[PBEsol] Zn4SnGeO8 (C2/m): volume per atom = 11.1 A^3/atom
[r2SCAN] MoPt2-type VPt2 (Immm), (001) biaxial strain, ε = +1%: DOS near EF (about ±0.2 eV) = 0.676 states/eV per atom, ⟨vF⟩ = 4.747 10⁵ m/s, strain-induced change in total energy = 4.277 meV per atom, average in-plane stress (tensile positive) = 4.599 GPa
[HSE06] RbLiSnCl6 (P312), -0.8% biaxial strain in the (0001) plane: computed VBM–CBM gap = 4.48 eV
[r2SCAN] TiSi2C3 (I-4m2): lattice parameter a = 3.151 Å, cell length c = 13.61 Å, density = 3.441 g/cm³, mean distance to the closest neighbouring atom = 1.918 Å, minimum distance from Ti to its nearest neighbors = 2.022 Å, distance from titanium to the furthest atom in its first coordination sphere = 2.022 Å
[HISS] Cd3ZnSe2Te2 (Amm2): computed VBM–CBM gap = 1.68 eV
[AK13] LiTaO2 (lithium tantalum oxide) (P6_3/mmc): CBM effective mass = 1.73 mₑ
[HSE06] ullmannite-type IrBiSe: computed VBM–CBM gap = 1.19 eV
[LDA] Cd3NCl2I (Pm): computed smallest valence-to-conduction band gap at the same k-point = 0.840 eV
[r2SCAN] AlInNb2O8 (Cm): polycrystalline longitudinal sound velocity = 7.252 km/s, polycrystalline shear wave velocity = 3.450 km/s, ΘD (elastic) = 490.4 K
[PET-OMat-S (machine-learned potential)] intermetallic AuAgAl2 (P4/mmm): lowest optical phonon frequency at Γ (imaginary shown as negative) = 46.30 cm⁻¹
[PET-OMat-S (machine-learned potential)] MnFeIn2 (Fm-3m): formation enthalpy = 0.26 eV per atom
[r2SCAN] Li2AcBS4 (I-42m): static dielectric constant ε0 = 10.8